r²SCAN-L run on MgZnSe2 (I-42d) finished: calculated widest gap in the density of states around EF = 2.357 eV, calculated gap between the highest occupied and lowest unoccupied levels = 2.357 eV
HSE12 run on Ti₂SbS (R3m, #160), germanium dopant on an antimony site (Ge_Sb), substituted fraction x = 1/16 finished: density of electronic states g(E) within roughly 0.4 eV on either side of the Fermi level = 0.432 states/eV per atom